Simulation summary

- t-Hf0.5Zr0.5O2 (101) slab in vacuum (P42/nmc, 8 cation layers), indexing cell: 3.6 × 3.6 × 5.2 Å, cation order: alternating Hf/Zr planes, adsorbates: none: one-shot HSE06 on r2SCAN+rVV10 orbitals and geometries (remark: not checked against measurements) surface energy (mean of both faces) 1.18 J/m², energy relative to the bulk monoclinic (P21/c) phase 333.0 meV per cation, energy of the crystal that it was cut from relative to the bulk monoclinic (P21/c) phase 125.9 meV per cation
- free-standing (110) slab of nonpolar orthorhombic (Pbcn) HfO2 with 4 cation layers, bare slab, Miller indices for a 4.9 × 5.7 × 5.2 Å cell: HSE06 on r2SCAN+rVV10 geometries (remark: not checked against measurements) surface energy (mean of both faces) 1.47 J/m², energy relative to the bulk monoclinic (P21/c) phase 514.9 meV per cation, energy of the crystal that it was cut from relative to the bulk monoclinic (P21/c) phase 65.5 meV per cation, magnitude of the difference between its faces' vacuum levels 0.00 eV
- slab model of the antipolar orthorhombic Pbca ZrO2 (100) surface (free-standing, 6 cation layers), hkl for a 10.1 × 5.3 × 5.1 Å cell, surface substitution of 1 × (2 N for 3 O) per 27 Å² cell per side: one-shot HSE06 on r2SCAN+rVV10 orbitals and geometries (remark: not checked against measurements) surface energy (mean of both faces, relative to the crystal and free NH3 and H2O at 0 K) 4.44 J/m², energy relative to the bulk monoclinic (P21/c) phase and free NH3 and H2O at 0 K 1291.8 meV per cation, energy of the crystal that it was cut from relative to the bulk monoclinic (P21/c) phase 54.5 meV per cation, energy change from the bare film (per 3 O replaced by 2 N, taking up NH3 and giving off H2O, negative if favorable) 4.492 eV, change in ionisation energy from the bare film (from the bulk band edge, mean of both faces) -1.64 eV
- IrSi (space group Pnma), (102) surface, outer planes as cut: Si/Ir/Si/Si at depths of 0.0/0.3/0.4/0.7 Å, axes: 5.6 × 3.3 × 6.3 Å: r2SCAN+rVV10//rev-vdW-DF2 (remark: not checked against measurements) surface energy (at mid-range chemical potentials) 2.62 J/m²
- freestanding (001)-oriented film of θ-phase Al2O3 (C2/m, 5 cation layers thick), bare slab, Miller indices for a 11.8 × 2.9 × 5.6 Å cell: r2SCAN+rVV10 (remark: not checked against measurements) surface energy (mean of both faces) 2.34 J/m², energy relative to the bulk α (corundum, R-3c) phase 576.5 meV per cation, energy of the crystal that it was cut from relative to the bulk α (corundum, R-3c) phase 76.9 meV per cation, magnitude of the difference between its faces' vacuum levels 0.34 eV
- metallic rhodium (Rh) (space group No. 225), (100) face, assuming the surface does not reconstruct: r2SCAN+rVV10 on rescaled PBEsol geometries (remark: not checked against measurements) surface energy 3.02 J/m²
- substrate-free film of 5 cation planes cut parallel to (110) from a halite-type GaN crystal (Fm-3m), clean slab: r2SCAN+rVV10 (remark: not checked against measurements; unsure, as the film's gap is nearly or fully closed in r2SCAN+rVV10; it may have no barrier to the lower form; only metastable) surface energy (mean of both faces) 2.47 J/m², energy relative to the bulk wurtzite (P63mc) phase 1642.3 meV per cation, energy above the lowest structure found for this film 283 meV per cation, magnitude of the difference between its faces' vacuum levels 0.01 eV
- a free-standing (111) film of 2 cation layers cut from brookite (Pbca) TiO2, indexed on a 9.2 × 5.4 × 5.1 Å cell, bare: r2SCAN+rVV10 (remark: not checked against measurements) surface energy (mean of both faces) 1.21 J/m², magnitude of the difference between its faces' vacuum levels 0.11 eV
- nickel monosilicide (NiSi) (space group No. 62), (102) face, outer planes as cut: Ni/Si/Ni/Ni at depths of 0.0/0.1/0.6/1.3 Å, axes: 5.2 × 3.4 × 5.6 Å: r2SCAN+rVV10//rev-vdW-DF2 (remark: not checked against measurements) surface energy (at mid-range chemical potentials) 3.19 J/m²
- isolated GeO2(001) slab of 3 cation planes built from the α-PbO2-like Pbcn phase, bare slab, Miller indices for a 4.3 × 5.3 × 4.8 Å cell: PBEsol on r2SCAN+rVV10 geometries (remark: not checked against measurements; it may have no barrier to the lower form; only metastable) surface energy (mean of both faces) 1.47 J/m², energy relative to the bulk rutile (P42/mnm) phase 797.2 meV per cation, magnitude of the difference between its faces' vacuum levels 0.00 eV
- a free-standing (001) film of 6 cation layers cut from β (C2/m) Ga2O3, indexed on a 12.2 × 3.0 × 5.8 Å cell, 2×1 cell, with 1 × (3 O replaced by 2 N) on each face per 37 Å² cell: PBEsol on r2SCAN+rVV10 geometries (remark: not checked against measurements) surface energy (mean of both faces, relative to the crystal and free NH3 and H2O at 0 K) 2.60 J/m², energy relative to the bulk β (C2/m) phase and free NH3 and H2O at 0 K 503.9 meV per cation, energy change from the bare film (per 3 O replaced by 2 N, taking up NH3 and giving off H2O, negative if favorable) 2.751 eV, magnitude of the difference between its faces' vacuum levels 0.00 eV